## Cl substituting for Ru at the Σ3 (111)[1-10] symmetric tilt grain boundary in CsCl-type RuAl, 1.62 solute atoms per nm²
DFT-r2SCAN results
shortest Cl–Ru interatomic distance: 2.27 angstrom
shortest Cl–Al interatomic distance: 2.34 angstrom
q_Bader(Cl solute): -0.95 e
GB expansion along the plane normal, referenced to the clean GB: 0.07 angstrom